Calculated properties

Task: estimate the HSE06 result for Sn6S5 [C2/m] (on the lattice of Pb6S5).
Answer: density of states within about 0.4 eV of the Fermi energy 0.277 states/eV per atom

Q: What does HSE06 give for hexagonal Ge₂RuSn₃Y₃ [P6̄2m, no. 189] (ε_[11̄00] = +0.75%, uniaxial)?
A: The V/N is 22.1 A^3/atom.

Task: estimate the PBEsol+DMFT result for trigonal Ba₂CaNb₃O₉ [P3̄m1, no. 164].
Answer: computed band-gap energy 0.00 eV

Task: estimate the LDA result for monoclinic C₃H₅ClN₂Se [P2₁/c, no. 14] (remark: doubtful).
Answer: orientationally averaged effective hole mass (harmonic average) 3.882 m_0

Task: estimate the r2SCAN result for monoclinic InKPo [P2₁/m, no. 11] (remark: without LO-TO splitting).
Answer: maximum zone-center phonon frequency (no LO-TO splitting) 173 cm-1

Task: estimate the r2SCAN result for trigonal AgBi₂Cu₂La [P3̄m1, no. 164].
Answer: V/N 22.8 A^3/atom

Task: estimate the TPSS result for face-centered cubic tantalum metal (remark: doubtful: it includes the strain energy of another functional's geometry).
Answer: E − E(Pm3̄n) 219.8 meV per atom

Task: estimate the r2SCAN result for Mn2Zn2N [P4/mmm] (on the lattice of Mn2Cu2N).
Answer: magnetization M 1.25 μB/atom

Task: estimate the r²SCAN+D3(BJ)-ATM result for 4H-germanium carbide [P6₃mc, no. 186] (ε_[0001] = -4.5%, uniaxial).
Answer: lowest Γ-point phonon frequency excluding acoustic modes (imaginary reported as negative) 122.5 cm-1, relative permittivity εr (electronic contribution, averaged over directions) 7.389, directionally averaged long-wavelength refractive index 2.718 and Δn (ne − no) -0.071

Task: estimate the PBEsol result for monoclinic SrTe₄YZn₂ [P2/m, no. 10].
Answer: density of states within about 0.2 eV of the Fermi energy 0.478 states/eV per atom, Hill-averaged shear modulus GH 16.55 GPa, Young's modulus (Voigt–Reuss–Hill average) 44.04 GPa, Poisson's ratio νH in the Hill approximation 0.331, polycrystalline longitudinal elastic wave velocity vl 3.295 km s⁻¹ and transverse wave speed cT in a polycrystalline solid 1.657 km s⁻¹

Q: What does HSE06 give for tetragonal GeNi₉Sb₂ [P4/mmm, no. 123] (ε_[001] = -1%, uniaxial)?
A: The V/N is 11.9 A^3/atom.

Task: estimate the PBEsol result for hexagonal In₂La [P6/mmm, no. 191] (same cell size and shape as GdIn₂).
Answer: computed band-gap energy 0.00 eV

Task: estimate the vdW-DF-cx result for Ni2VAl [Fm-3m].
Answer: density of states within about 0.2 eV of the Fermi energy 0.931 states/eV per atom and ⟨vF⟩ 2.362 10⁵ m/s

Q: What does LDA give for rhombohedral Ga₄NiRu₂Y [R3̄m, no. 166] (same cell size and shape as YCo₂NiGa₄)?
A: The computed band-gap energy is 0.00 eV.

Task: estimate the PBEsol result for Ag3SO4F [P-43m].
Answer: C44 3.66 GPa, Poisson's ratio νH in the Hill approximation 0.475, polycrystalline longitudinal elastic wave velocity vl 3.685 km s⁻¹, transverse wave speed cT in a polycrystalline solid 0.810 km s⁻¹ and Debye temperature (elastic) 115.7 K

Task: estimate the r2SCAN result for RhCuPt3 [I4mm].
Answer: mass density 17.17 g/cm³, mean distance to the closest neighbouring atom 2.647 angstrom, lattice parameter a 3.286 angstrom, lattice parameter c 13.47 angstrom and average of the 10 shortest interatomic distances from the Pt site 2.690 angstrom